B2GP-PLYP-D3(BJ)//ωB97X-D3(BJ) predicts that dissociative ionization of gaseous WH2F into WH2 + F⁺ + 2 e⁻ by electron impact (remark: not checked against measurements) has a thermochemical threshold energy at 0 K of 23.22 eV.